[HSE06 hybrid DFT] β-Ga2O3 [C2/m], Na on Ga's site, charge -1, spin 1/2, on the Ga site with 6 O at a mean 2.00 Å, about C1 symmetry, nucleus: Ga with 4 O at 1.83 to 1.85 Å, 3.16 Å from the atom with the most spin: quadrupole coupling eQVzz/h of ⁶⁹Ga = 12.6 MHz, field-gradient asymmetry η = 0.50, net spin on the atom (in its Voronoi cell) = -0.002 electrons, net p spin on the atom (in its PAW sphere) = -0.001 electrons
[HSE06 hybrid DFT] GaN, nitrogen-site arsenic, charge +1, spin 1/2, about C1 symmetry, nucleus: Ga with 3 N at 1.91 to 1.93 Å and 1 As at 2.31 Å, 2.31 Å from the atom with the most spin: quadrupole coupling eQVzz/h of ⁶⁹Ga = 28.8 MHz, field-gradient asymmetry η = 0.39, net spin on the atom (in its Voronoi cell) = 0.030 electrons, net s spin on the atom (in its PAW sphere) = -0.003 electrons, net p spin on the atom (in its PAW sphere) = 0.015 electrons, net d spin on the atom (in its PAW sphere) = 0.011 electrons
[r2SCAN on HSE06 geometries] InGaZnO4 [P2/m], Sn on In's site next to Zn on Ga's site, Ga and Zn ordered in rows, charge +1, spin 1/2, on the In site with 6 O at a mean 2.19 Å, about Cs symmetry, nucleus: Ga with 5 O at 1.89 to 2.00 Å, 1.94 Å from the atom with the most spin: quadrupole coupling eQVzz/h of ⁶⁹Ga = 19.1 MHz, net spin on the atom (in its Voronoi cell) = -0.009 electrons
[r2SCAN on HSE06 geometries] HfZrO4 [Pc], Ga on Hf's site, polar orthorhombic phase, Hf and Zr in alternate (001) planes, charge 0, spin 1/2, about C1 symmetry, nucleus: Ga with 6 O at 1.98 to 2.05 Å, part of the defect, 2.03 Å from the atom with the most spin (remark: a lower, rearranged state exists): quadrupole coupling eQVzz/h of ⁶⁹Ga = 11.9 MHz, net spin on the atom (in its Voronoi cell) = -0.009 electrons